Simulation summary

When AlCdSSb [R3m, no. 160] is calculated with HSE06 with spin-orbit coupling where it matters, over all directions, the electron band mass is 0.18 m₀.
We ran rev-vdW-DF2 on AuGaK2 [R3m, no. 160] and found that its magnetic moment per atom is 0.00 μB per atom.
When Au5Sr7 [C2/m, no. 12] is calculated with G₀W₀@r²SCAN, the G0W0 electron lifetime at 2 eV is 3.19 fs, the λ_IMFP of electrons at an energy of 2 eV (G0W0) is 0.8 nm and the λ_IMFP of electrons at an energy of 5 eV (G0W0) is 0.2 nm.
When HfGeO3 [R-3] is calculated with r²SCAN's bands fitted to HSE06's (with spin-orbit coupling), the input bandgap (HSE06+SOC) is 3.25 eV.
We ran HSE06 on ordered Mg0.75Zn0.25O [I4/mmm, no. 139] and found that its calculated lowest direct bandgap is 5.57 eV.
We ran HSE06, on the structure from r²SCAN on HgTi(AsO4)2 [C2/m] and found that its high-frequency dielectric constant (HSE06) is 3.50.
When Tl4As2S5 [Cm] is calculated with HSE06+D3, the calculated lowest direct bandgap is 1.82 eV, the calculated Eg (with SOC) is 1.18 eV, the density is 6.58 g/cm^3 and the energy relative to competing phases is 43 meV per atom.
When the (210) surface of Cd11In [I41/amd] is calculated with r²SCAN, the surface energy per unit area is 0.46 J/m².
When the (201) surface of NaCd3O4 [Cmmm] is calculated with r²SCAN, the surface energy per unit area is 0.66 J/m².
We ran r²SCAN+D4 on LuSbS3 [P21/m] and found that its density is 5.31 g/cm^3 and its energy relative to competing phases is 48 meV per atom.
We ran HSE06 on Bi2WO6 [C2/m] and found that its calculated lowest direct bandgap is 3.40 eV.
When MgBeGe2As4 [I-42m] is calculated with HSE06, the mean atomic volume is 22.0 Å^3/atom.
We ran r²SCAN+rVV10 on the (001) surface of Bi2ScS4Br [Pnma] and found that its E_vac − E_VBM is 6.52 eV.
We ran r²SCAN+rVV10 on PdTe5 [P2/m, no. 10] and found that its magnetic moment per atom is 0.00 μB per atom.
We ran r²SCAN on Au4MgSc3 [R-3m, no. 166] and found that its mean atomic volume is 19.0 Å^3/atom.
When the (112) facet of ordered Hf0.5Ti0.5Ir3 [P4/mmm, no. 123] is calculated with r²SCAN, the surface energy per unit area is 2.68 J/m².
When Ga2TeSe2 [I41md] is calculated with r²SCAN, the calculated lowest direct bandgap is 2.19 eV.
When Ca4InRh [P-1, no. 2] (NSP calculation) is calculated with r²SCAN, the formation enthalpy is -0.42 eV per atom.
We ran r²SCAN on In2P4SnZn [I-4, no. 82] and found that its density is 4.62 g/cm^3, its energy relative to competing phases is 3 meV per atom and its cohesive energy is 3.21 eV per atom.
We ran r²SCAN+U on Al2O5V [C2/c, no. 15] and found that its magnetic moment per atom is 0.00 μB per atom.
We ran derived from AMSET without the carriers' screening of phonons (r²SCAN's bands fitted to HSE06's, with spin-orbit coupling), and from the phonons' Boltzmann equation (r²SCAN+rVV10) on O3Rb2Sn2 [I213, no. 199] and found that its figure of merit zT at 900 K and optimal electron doping, with κl scaled from its 300 K value is 0.741.
When CaTa2O6 (calcium metatantalate) [Pnma, no. 62] is calculated with Boltzmann equation in r²SCAN, the wave-like tunneling fraction of the lattice thermal conductivity at 300 K from the Boltzmann transport equation with r2SCAN is 8.68 %, the κL anisotropy (max/min) at 300 K from the r²SCAN phonon BTE is 2.66, the r2SCAN BTE phonon thermal conductivity κph in the direction of poorest heat conduction at 300 K is 3.69 W m⁻¹ K⁻¹, the ⟨Γ/ω⟩ (phonon BTE, r2SCAN, 300 K) is 2.01 %, the mean κ_lat at T = 300 K obtained by solving the phonon Boltzmann equation with r2SCAN force constants is 5.93 W m⁻¹ K⁻¹ and the r2SCAN orientationally averaged lattice thermal conductivity κ_lat for 20 nm grains at 300 K is 3 W m⁻¹ K⁻¹.
When Pd6PrTh [P4/mmm, no. 123] is calculated with r²SCAN, the elastic shear modulus is 59 GPa and the Young's modulus E is 154 GPa.
We ran r²SCAN on AlO6Sm3 [Cmc21, no. 36] and found that its density is 6.80 g/cm^3 and its energy relative to competing phases is 14 meV per atom.